DFT results

SiO2 (amorphous, low density), one CO2 molecule, at one cell's bottleneck, in a ring of 9 Si and 9 O atoms, centred 2.81 Å from the nearest atom of the undisturbed glass, closest contact O to O 2.72 Å, at the transition state by r2SCAN+rVV10 (remark: the glass is a bond-switching model) → Bader charge of the molecule -0.02 e, longest bond length in the molecule 1.170 Å, largest displacement of an atom of the glass 0.11 Å, strain energy of the glass 0.03 eV